First-principles data

Compound & Space group & System & Functional & Remark & Result \\
\hline
GaAlAs$_{2}$ & P3m1 & +1.2% [0001] uniaxial strain & GFN1-xTB (tight binding) & - & V/N 23 Å³ per atom \\
TaN & P6$_{3}$/mmc & - & GGA-PBE & doubtful & average Fermi velocity 4.647 10⁵ m/s \\
BeTiSi & P6$_{3}$/mmc & - & GGA-PBEsol & - & heat of formation -0.6 eV per atom \\
In$_{2}$AlSbAs$_{2}$ & I-4m2 & - & PET-OMAD-S (machine-learned potential) & - & C44 30.79 GPa; ν$_{H}$ 0.304; empirically estimated Vickers hardness 3.498 GPa; v$_{L}$ (polycrystal) 3.988 km s⁻¹; transverse sound velocity v$_{t}$ of the polycrystalline aggregate 2.116 km s⁻¹; Debye temperature derived from elastic moduli 231.2 K \\